formula; symmetry; case; method; remark; result
O_i in a-In-Ga-O (In:Ga = 2:1); -; site forming a peroxide in charge state 0, one O bonded to Ga (1.86 Å) and In (2.17 Å), the other to two In (2.22 and 2.52 Å), Fermi level at the CBM, relative to ½O2; HSE; "a learned potential made the glass; not checked against measurements, and a related check on crystals missed; one site in one model; includes a lasting rearrangement of the glass"; formation energy (charge -2) -0.99 eV
wurtzite-type Al0.67Sc0.33N with yttrium substituted on 16.7% of the cation sites; -; film orientation (0001), +3% biaxial strain, Al24Sc16Y8N48 simulation cell, one quasi-random structure; r²SCAN+rVV10; not checked against measurements; longitudinal sound speed along c at open circuit 7.66 km/s
gas-phase ion-pair formation e⁻ + Mo(O)MeCl → Mo(O)Me⁺ + Cl⁻ + e⁻; -; -; r²SCAN-D4//ωB97X-D3(BJ); not checked against measurements; thermochemical threshold energy at 0 K 8.71 eV
Si; Fd-3m; under a constant hydrostatic pressure of 4 GPa, in shear on (111) along [11-2], other stresses relaxed, stress and strain counted from the hydrostatic state; r²SCAN; -; lowest phonon frequency (over a small supercell's wavevectors without the translations, negative if imaginary, at 24.5% shear strain) 3.53 THz